DFT results

At the r2SCAN level, Sc2GaN3 (#187) (ordered P3m1 structure with 33% unlike-atom pairs) shows an E_form of -1.46 eV/atom.
At the r2SCAN level, AlNbO4 (#2) shows a density ρ of 4.212 g/cm3, a mean NN distance of 1.795 Å, a lattice parameter along the a axis of 5.128 Å, a lattice constant b of 7.496 Å, a unit-cell edge length c of 7.904 Å and an average nearest-neighbor distance at the 3-coordinate Al site of 1.772 Å.
According to WC, LaYAl2O6 (#44) has a V/N of 10.6 Å³ per atom.
At the HSE03 level, a 2D form of MoSeTe (remark: doubtful: the step to a band edge, which was taken from another method's bands, may not hold here) shows a calculated bandgap of 0.27 eV.
According to PET-OMat-S (machine-learned potential), ordered HgS0.5Se0.5 (#156) has a G_Hill of 14.71 GPa, a Young's modulus E in the Hill approximation of 39.77 GPa, a c11 of 64.26 GPa, a c12 of 37.24 GPa, a c13 of 30.48 GPa and a c33 of 77.15 GPa.
At the PBEsol level, a sheet of HfTiSe2Te2 (+1% biaxial strain in its plane) (remark: doubtful) shows an average DOS within approximately ±0.2 eV of the Fermi level of 0.316 states/eV per atom.
According to PET-OMat-S (machine-learned potential), WMo6CrN8 (Pm) has a G_Hill of 192.2 GPa and a Young's modulus E in the Hill approximation of 486.6 GPa.
At the PBEsol level, Mg3SeTe2 (#187) shows a direction-averaged hole mass mh (harmonic mean) of 0.385 m_e.
According to LDA, BaSrHg10 (P6/mmm) (remark: doubtful: it includes the strain energy of another functional's geometry) has an E_form of -0.31 eV/atom.
At the PET-OMat-S (machine-learned potential) level, In4GaSb5 (R3m) shows an E_form of -0.11 eV/atom.
At the PBE+rVV10L level, Zr3SnO8 (#121) shows a calculated bandgap of 3.67 eV.
At the r²SCAN+rVV10 level, Y2Bi2NCl (#156) shows an average DOS within approximately ±0.4 eV of the Fermi level of 0.516 states/eV per atom.